Calculated properties

| Crystal | Symmetry | Case | Functional | Result |
|---|---|---|---|---|
| Cu3AsS4 | Pc, #7 | - | DFT-r2SCAN | DOS near EF (about ±0.4 eV) 0.593 states/eV per atom; relative energy E_rel (reference: I-42m ordering) 62.18 meV/atom |
| Cu3Co4Ni5 | Pmm2, #25 | at p = 20 GPa | DFT-PBEsol | DOS near EF (about ±0.4 eV) 1.246 states/eV per atom; electron spin polarization in an energy window around EF -58.30 %; maximum site-projected spin moment 1.605 μ_B |
| Nb2Se5 | Pmma | - | DFT-r2SCAN | DOS near EF (about ±0.4 eV) 0.665 states/eV per atom |
| HgBe2S2Te | P3m1 | - | DFT-r2SCAN | DOS near EF (about ±0.4 eV) 0.246 states/eV per atom |
| Fe6Co2Pt3Ni | Amm2, #38 | (100)-plane biaxial strain: +2.25% | DFT-PBEsol | DOS near EF (about ±0.4 eV) 0.987 states/eV per atom; electron spin polarization in an energy window around EF -38.52 %; maximum site-projected spin moment 2.791 μ_B; ⟨σ∥⟩ (tension positive) 3.767 GPa |
| Ti10PdPt | C2/m, #12 | - | DFT (LDA) | DOS near EF (about ±0.4 eV) 1.454 states/eV per atom |
| Rb2PdPtO4 | C2 | C2 order | TASK | DOS near EF (about ±0.4 eV) 0.612 states/eV per atom |
| Fe2Co3Ga | P-3m1 | +3% biaxial strain in the (0001) plane | DFT (LDA) | DOS near EF (about ±0.4 eV) 0.816 states/eV per atom; electron spin polarization in an energy window around EF -49.54 %; maximum site-projected spin moment 2.661 μ_B |